Simulation summary

## Pd2Cu7Sn3 (P3m1)
SevenNet-0 (machine-learned potential) results
mean atomic volume: 15.0 Å^3/atom

## Pb2Hg2S3Se (R3m)
MACE-MPA-0+D3(BJ) (machine-learned potential) results
mean atomic volume: 23.7 Å^3/atom